{"formula": "Mg₂As₂O₅", "sg": "P1̄", "xc": "r2SCAN", "energy separation between the two highest valence bands [eV]": 0.39}
{"formula": "CeTlCsCl₆", "sg": "P3̄1c", "xc": "r²SCAN+rVV10", "energy separation between the two highest valence bands [eV]": 0.00}
{"formula": "GaInS₃", "sg": "P6₁", "xc": "r2SCAN", "energy separation between the two highest valence bands [eV]": 0.00}
{"formula": "Rb4KBr5", "sg": "Immm", "xc": "r²SCAN+rVV10", "energy separation between the two highest valence bands [eV]": 0.00}
{"formula": "LaSiP₃", "sg": "P2₁/c", "xc": "r2SCAN", "energy separation between the two highest valence bands [eV]": 0.00}
{"formula": "Tl2IBr3", "sg": "Ibam", "xc": "r²SCAN+rVV10", "energy separation between the two highest valence bands [eV]": 0.11}
{"formula": "PdZn₂Cl₈", "sg": "C2/m", "xc": "r²SCAN+rVV10", "energy separation between the two highest valence bands [eV]": 0.00}
{"formula": "YTlP₂Se₆", "sg": "P2₁", "xc": "r²SCAN+rVV10", "energy separation between the two highest valence bands [eV]": 0.09}
{"formula": "AuLiBr₂", "sg": "R3̄m", "xc": "r²SCAN+rVV10", "energy separation between the two highest valence bands [eV]": 0.00}
{"formula": "Rb2Pt(SeO3)2", "sg": "C2/m", "xc": "r²SCAN+rVV10", "energy separation between the two highest valence bands [eV]": 0.34}
{"formula": "BaBe₂BO₃F₃", "sg": "P6₃", "xc": "r2SCAN", "energy separation between the two highest valence bands [eV]": 0.00}
{"formula": "SnZnMg₂F₈", "sg": "Cmmm", "xc": "r2SCAN", "energy separation between the two highest valence bands [eV]": 2.69}
{"formula": "C₁₀H₁₆O₂", "sg": "P2₁", "xc": "r²SCAN+rVV10", "energy separation between the two highest valence bands [eV]": 0.00}
{"formula": "ScSbSe₃", "sg": "R3m", "xc": "r²SCAN+rVV10", "energy separation between the two highest valence bands [eV]": 0.82}
{"formula": "Ac(OH)2Cl", "sg": "P21/m", "xc": "r2SCAN", "energy separation between the two highest valence bands [eV]": 0.07}
{"formula": "AgBOF₂", "sg": "P2₁/c", "xc": "r2SCAN", "energy separation between the two highest valence bands [eV]": 0.00}